RPBE predicts that the (010) facet of Sc2Hf3N4 (space group C2/m) (remark: on (010), with the saddle 2.77 eV below the gas) has an activation barrier Ea for dissociating gaseous CO on the surface, calculated with the RPBE functional of 0.00 eV. RPBE predicts that the (101) facet of LuMnRu (space group Imma) (remark: on (101)) has an activation barrier Ea for dissociating gaseous CO on the surface, calculated with the RPBE functional of 0.00 eV. RPBE gives the (001) surface of HfTi4N4 (space group I4/m) (remark: on (001), with the saddle 1.57 eV below the gas) an activation barrier Ea for dissociating gaseous CO on the surface, calculated with the RPBE functional of 0.00 eV. RPBE predicts that the (100) surface of CsCl-type LiAg (space group Pm-3m) (remark: on the Li side of (100), C next to Ag and Li, O to Li) has an activation barrier Ea for dissociating gaseous CO on the surface, calculated with the RPBE functional of 1.38 eV, a dissociation barrier of adsorbed CO (RPBE) of 1.74 eV, a DFT-RPBE transition state energy for dissociative chemisorption of CO of 1.38 eV and a final-state energy EFS for CO dissociation (adjacent fragments, RPBE) of 0.14 eV.